Computed values

- amorphous In-Ga-Zn oxide (In:Ga:Zn = 1:1:2), Zn atom (bonded to 3 O; to 4 O without the defect; 3.23 Å from the defect) at an O vacancy (charge 0; the missing O was bonded to 1 In, 1 Ga and 2 Zn; nearest metals Zn at 1.6 Å, In at 1.9 Å, Zn at 2.3 Å, Ga at 2.5 Å and Zn at 3.2 Å): HSE06 on r2SCAN geometries (remark: such values missed their lab check; a learned potential made the glass; it may ionize in a larger cell; includes a lasting rearrangement of the glass) C_Q (e²qQ/h) of ⁶⁷Zn 52.1 MHz
- amorphous InGaZnO4 of low density (5.53 g/cm³), Zn atom (bonded to 4 O at 1.88 to 2.06 Å), defect-free, quenched sample 4: HSE06 on r2SCAN geometries (remark: such values missed their lab check; a learned potential made the glass) C_Q (e²qQ/h) of ⁶⁷Zn -27.6 MHz
- amorphous oxide of Ga and Zn in the atomic ratio 1:5, Zn atom (bonded to 4 O; 3.98 Å from the defect) at an O vacancy (charge 0; the missing O was bonded to 4 Zn; nearest metals Zn at 1.5 Å, Zn at 1.6 Å, Zn at 2.3 Å, Zn at 2.4 Å and Zn at 3.6 Å): DFT-r2SCAN (remark: such values missed their lab check; a learned potential made the glass) C_Q (e²qQ/h) of ⁶⁷Zn 29.0 MHz, quadrupole asymmetry parameter η 0.28
- amorphous oxide of In and Zn in the atomic ratio 1:2, Zn atom (bonded to 4 O; 3.85 Å from the defect) at an O vacancy holding one H (charge +1; as H on metal; the missing O was bonded to 1 In and 3 Zn; nearest metals Zn at 1.6 Å, Zn at 2.3 Å, In at 2.3 Å, Zn at 2.9 Å and Zn at 3.6 Å): DFT-r2SCAN (remark: such values missed their lab check; a learned potential made the glass; includes a lasting rearrangement of the glass; the sign means little, as η is near 1) C_Q (e²qQ/h) of ⁶⁷Zn -17.9 MHz, quadrupole asymmetry parameter η 0.98
- a-InGaZnO (In:Ga:Zn = 4:2:3), Zn atom (bonded to 5 O at 2.00 to 2.17 Å), pristine structure from quench run 3: LAK on r2SCAN geometries (remark: such values missed their lab check; a learned potential made the glass) C_Q (e²qQ/h) of ⁶⁷Zn 13.8 MHz
- amorphous In-Zn oxide (In:Zn = 1:5), Zn atom (bonded to 4 O at 1.92 to 2.13 Å), defect-free, quenched sample 1: DFT-r2SCAN (remark: such values missed their lab check; a learned potential made the glass) C_Q (e²qQ/h) of ⁶⁷Zn 30.3 MHz, quadrupole asymmetry parameter η 0.09
- a-InGaZnO (In:Ga:Zn = 5:1:3), Zn atom (bonded to 4 O; 3.32 Å from the defect) at an O vacancy holding two H (charge 0; as two H on metals; the missing O was bonded to 3 In and 1 Ga; nearest metals Ga at 1.9 Å, In at 2.3 Å, In at 2.3 Å, In at 2.4 Å and In at 3.5 Å): HSE06 on r2SCAN geometries (remark: such values missed their lab check; a learned potential made the glass) C_Q (e²qQ/h) of ⁶⁷Zn 30.6 MHz
- amorphous oxide of In and Zn in the atomic ratio 1:3, Zn atom (bonded to 5 O; 3.84 Å from the defect) at an O vacancy (charge 0; the missing O was bonded to 1 In and 3 Zn; nearest metals Zn at 1.8 Å, Zn at 1.8 Å, Zn at 1.8 Å, In at 2.2 Å and Zn at 3.1 Å): LAK on r2SCAN geometries (remark: such values missed their lab check; a learned potential made the glass; includes a lasting rearrangement of the glass) C_Q (e²qQ/h) of ⁶⁷Zn 20.2 MHz
- a-InGaZnO (In:Ga:Zn = 3:1:1), Zn atom (bonded to 4 O at 1.92 to 2.21 Å), pristine structure from quench run 2: HSE06 on r2SCAN geometries (remark: such values missed their lab check; a learned potential made the glass) C_Q (e²qQ/h) of ⁶⁷Zn 25.1 MHz
- a-InGaZnO (In:Ga:Zn = 1:3:6), Zn atom (bonded to 4 O; 3.05 Å from the defect) at an O vacancy (charge +2; the missing O was bonded to 1 In and 2 Zn; nearest metals In at 2.3 Å, Zn at 2.6 Å, Zn at 2.9 Å, Zn at 2.9 Å and Zn at 3.1 Å): DFT-r2SCAN (remark: such values missed their lab check; a learned potential made the glass) C_Q (e²qQ/h) of ⁶⁷Zn 20.9 MHz, quadrupole asymmetry parameter η 0.48
- a-InGaZnO (In:Ga:Zn = 1:3:2), Zn atom (bonded to 4 O; 2.81 Å from the defect) at interstitial H (charge -1; as H on metal; nearest metals Zn at 1.9 Å, In at 1.9 Å, Ga at 2.6 Å, In at 2.8 Å and Zn at 2.8 Å): DFT-r2SCAN (remark: such values missed their lab check; a learned potential made the glass; usually not the lowest form at this charge; includes a lasting rearrangement of the glass) C_Q (e²qQ/h) of ⁶⁷Zn -22.7 MHz, quadrupole asymmetry parameter η 0.84
- a-InGaZnO (In:Ga:Zn = 2:1:1), Zn atom (bonded to 4 O; 2.42 Å from the defect) at interstitial H (charge -1; as H on metal; nearest metals In at 1.8 Å, In at 2.3 Å, Zn at 2.4 Å, Zn at 3.0 Å and Zn at 3.1 Å): DFT-r2SCAN (remark: such values missed their lab check; a learned potential made the glass; usually not the lowest form at this charge) C_Q (e²qQ/h) of ⁶⁷Zn 17.5 MHz, quadrupole asymmetry parameter η 0.68